First-principles data

[r²SCAN with semicore states] In-Ga-Zn oxide (amorphous, 1:1:4 metal atomic ratio), O atom (bonded to 1 In and 3 Zn at 1.85 to 2.20 Å), pristine, quenched model 2 (remark: such values missed their lab check; a learned potential made the glass): ¹⁷O quadrupole coupling C_Q (eQV_zz/h) = 1.85 MHz
[LAK on r²SCAN geometries] InGaZnO4 in the amorphous state, O atom (bonded to 2 In, 1 Ga and 1 Zn; 2.54 Å from the defect) at an O vacancy (charge +2; the missing O was bonded to 2 In, 1 Ga and 1 Zn; nearest metals Ga at 2.2 Å, Zn at 2.4 Å, In at 2.4 Å, In at 3.0 Å and Zn at 3.4 Å) (remark: such values missed their lab check; a learned potential made the glass): ¹⁷O quadrupole coupling C_Q (eQV_zz/h) = 1.41 MHz
[DFT-r2SCAN] amorphous In-Zn oxide (In:Zn = 1:3), O atom (bonded to 1 In and 3 Zn; 3.33 Å from the defect) at an O vacancy (charge 0; the missing O was bonded to 1 In and 3 Zn; nearest metals Zn at 1.7 Å, Zn at 1.8 Å, In at 2.0 Å, Zn at 2.4 Å and In at 3.3 Å) (remark: such values missed their lab check; a learned potential made the glass): ¹⁷O quadrupole coupling C_Q (eQV_zz/h) = 1.89 MHz, ηQ = 0.49
[HSE06 on r²SCAN geometries] In-Ga-Zn oxide (amorphous, 2:1:1 metal atomic ratio), O atom (bonded to 1 In, 1 Ga and 1 Zn; 3.79 Å from the defect) at interstitial H (charge -1; as H on metal; nearest metals Ga at 1.8 Å, In at 2.0 Å, Zn at 2.5 Å, In at 3.1 Å and Ga at 3.2 Å) (remark: such values missed their lab check; a learned potential made the glass; usually not the lowest form at this charge): ¹⁷O quadrupole coupling C_Q (eQV_zz/h) = 5.05 MHz